## Ru(0001) clean surface, reaction W(CO)6 → W(CO)5* + CO* (dissociative adsorption), 1.01 nm² surface cell
rev-vdW-DF2//r2SCAN+rVV10 results
remark: not checked against measurements
adsorption energy prior to reaction, negative for binding: -3.26 eV
ΔE_rxn from the separated reactants to the product: -3.66 eV
reaction energy ΔE, separated reactants → product, at the most favorable site found: -3.82 eV

## otherwise H-passivated C(111) diamond surface, reaction H(g) + Cl* → HCl(g) (abstraction by a radical) at a surface C atom, H on an adjacent C, 0.88 nm² surface cell
ωB97M-V//r2SCAN+rVV10 results
remark: not checked against measurements
adsorption energy prior to reaction, negative for binding: 0.06 eV
energy of the separated products relative to the separated reactants: -0.65 eV
energy change from separated reactants to products still adsorbed on the surface: -0.86 eV
desorption energy of the gaseous product: 0.21 eV

## m-ZrO2(001) surface hydroxylated with 7.5 bridge-bonded OH per nm², reaction O-H* + Ti(OiPr)4 → O-Ti(OiPr)3* + iPrOH (first ligand exchange), 1.07 nm² surface cell
ωB97M-V//r2SCAN+rVV10 results
remark: not checked against measurements
adsorption energy prior to reaction, negative for binding: -2.61 eV
energy of the separated products relative to the separated reactants: -1.13 eV
overall reaction energy at the best site found, separated reactants to separated products: -2.51 eV
energy change from separated reactants to products still adsorbed on the surface: -2.38 eV
desorption energy of the gaseous product: 1.24 eV

## otherwise H-covered 4H-SiC(11-20), reaction SiH4(g) → SiH3* + H* (dissociative adsorption; SiH3 goes to the C atom and H to the Si atom) at two bonded surface atoms (bare Si and bare C), 1.07 nm² cell
ωB97M-V//r2SCAN+rVV10 results
remark: not checked against measurements
adsorption energy prior to reaction, negative for binding: -0.44 eV
ΔE_rxn from the separated reactants to the product: -2.89 eV

## pristine wurtzite ZnO(10-10), reaction MoO2Cl2 → MoO2Cl* + Cl* (dissociative adsorption), 1.34 nm² surface cell
ωB97M-V//r2SCAN+rVV10 results
remark: not checked against measurements
adsorption energy prior to reaction, negative for binding: -2.53 eV
ΔE_rxn from the separated reactants to the product: -3.19 eV

## Si(111), with one CH3 on each top Si atom, etch step (*Si)3Si(CH3) + H2O(g) → (*Si)3Si(OH) + CH4(g) (H2O replacing CH3), 1.15 nm² surface cell
ωB97M-V//r2SCAN+rVV10 results
remark: not checked against measurements
pre-reaction adsorption energy, negative for a bound state: -0.11 eV
ΔE (separated reactants → separated products): -0.85 eV
reaction energy with products still adsorbed, relative to the separated reactants: -0.99 eV
product desorption energy: 0.14 eV

## Cl-covered Si(001)-2×1, with one Ge atom just under the site, reaction GeH4(g) + Cl* → H* + GeH3Cl(g) (exchange with a surface group; the two bonds swap partners) at a surface Si atom, 2.36 nm² cell
r2SCAN+rVV10 results
remark: not checked against measurements
adsorption energy prior to reaction, negative for binding: -0.11 eV
energy of the separated products relative to the separated reactants: 0.26 eV
energy change from separated reactants to products still adsorbed on the surface: 0.27 eV
desorption energy of the gaseous product: -0.01 eV

## α-cristobalite SiO2(101) with 4.9 Q3 silanols (single Si-OH) per nm², reaction O-SiH2(NEt2)* + NH3 → O-SiH2(NH2)* + HNEt2 (co-reactant's ligand exchange; following O-H* + SiH2(NEt2)2 → O-SiH2(NEt2)* + HNEt2; the grafted Si is bonded to one O of the surface), 1.63 nm² surface cell
rev-vdW-DF2//r2SCAN+rVV10 results
remark: not checked against measurements
adsorption energy prior to reaction, negative for binding: -0.52 eV
energy of the separated products relative to the separated reactants: 0.11 eV
overall reaction energy at the best site found, separated reactants to separated products: 0.02 eV
energy change from separated reactants to products still adsorbed on the surface: -0.35 eV
desorption energy of the gaseous product: 0.46 eV

## hydroxylated monoclinic HfO2(001), with 7.6 bridging OH per nm², reaction O-H* + InMe3 → O-InMe2* + CH4 (first ligand exchange), 1.06 nm² supercell
rev-vdW-DF2//r2SCAN+rVV10 results
remark: not checked against measurements
adsorption energy prior to reaction (negative values indicate binding): -0.96 eV
reaction energy with reactants and products at infinite separation: -1.93 eV
relative energy of the adsorbed product state before desorption (separated reactants = 0): -2.13 eV
desorption energy of the gas-phase product: 0.21 eV

## W(110) clean surface, reaction WF6 → WF5* + F* (dissociative adsorption), 1.13 nm² surface cell
RPBE//r2SCAN+rVV10 results
remark: not checked against measurements
adsorption energy prior to reaction, negative for binding: -0.38 eV
ΔE_rxn from the separated reactants to the product: -1.48 eV
reaction energy ΔE, separated reactants → product, at the most favorable site found: -1.55 eV

## Co(0001) clean surface, reaction MoF6 → MoF5* + F* (dissociative adsorption), 0.84 nm² surface cell
r2SCAN+rVV10 results
remark: not checked against measurements
adsorption energy prior to reaction, negative for binding: -1.83 eV
ΔE_rxn from the separated reactants to the product: -2.03 eV
reaction energy ΔE, separated reactants → product, at the most favorable site found: -2.39 eV

## GaN (10-10) surface, otherwise clean, reaction N2H4(g) + H* → N2H3* + H2(g) (exchange with a surface group; the molecule's H atom bonds to the surface group's H atom, and the rest of the molecule stays on the surface) at a surface Ga atom, 1.32 nm² surface cell
ωB97M-V//r2SCAN+rVV10 results
remark: not checked against measurements
adsorption energy prior to reaction, negative for binding: -2.14 eV
energy of the separated products relative to the separated reactants: -1.16 eV
energy change from separated reactants to products still adsorbed on the surface: -1.33 eV
desorption energy of the gaseous product: 0.18 eV